Simulation summary

With DFT (LDA), we obtain for Ta₄CoP [P4/mcc, #124] a density of states within about 0.4 eV of the Fermi energy of 0.741 states/eV per atom.
With rev-vdW-DF2, we obtain for TlPdF3 [Pm-3m] a density of states within about 0.4 eV of the Fermi energy of 0.275 states/eV per atom.
Calculations on the Pb_Pt defect in BaPtN [P4₂/mmc, #131] (substitution level 1/8) with hybrid DFT (HSE06) yield a density of states within about 0.4 eV of the Fermi energy of 0.320 states/eV per atom.
With DFT (r2SCAN), we obtain for a neutral Sb-on-Se antisite (site 1 of 2) in La4SnSbSe2 [P2/m] (32-atom cell) a density of states within about 0.4 eV of the Fermi energy of 0.287 states/eV per atom.
With hybrid DFT (HSE06), we obtain for a neutral Sc vacancy in ScPd2Ag [P4/mmm] (32-atom cell) a density of states within about 0.4 eV of the Fermi energy of 0.134 states/eV per atom.
Calculations on the V_Fe× defect in BaFe₂Al₉ [P6/mmm, #191] (24-atom host supercell) with DFT (r2SCAN) yield a density of states within about 0.4 eV of the Fermi energy of 0.392 states/eV per atom.
Calculations on AgCu₅P [P4/mmm, #123] with HISS yield a density of states within about 0.4 eV of the Fermi energy of 0.216 states/eV per atom.
With hybrid DFT (HSE06), we obtain for the Fe_Co defect in CoGaGe [Pnma, #62] (substitution level 1/8) a density of states within about 0.4 eV of the Fermi energy of 0.339 states/eV per atom.
Calculations on the Al_Ge defect (next to 4 Co) in Sr₂RuCo₃Ge₄ [C222, #21] (substitution level 1/12) with SOGGA11 yield a density of states within about 0.4 eV of the Fermi energy of 0.627 states/eV per atom.
With DFT (LDA), we obtain for CoAuSn4 [P4/mmm] a density of states within about 0.4 eV of the Fermi energy of 0.485 states/eV per atom.
Calculations on the Na_Li defect in LiO₈ [P1̄, #2] (substitution level 1/4) with rVV10 yield a density of states within about 0.4 eV of the Fermi energy of 0.342 states/eV per atom.
With r²SCAN+D3(BJ)-ATM, we obtain for Y₂Pd₉Te [P4/mmm, #123] a density of states within about 0.4 eV of the Fermi energy of 0.490 states/eV per atom.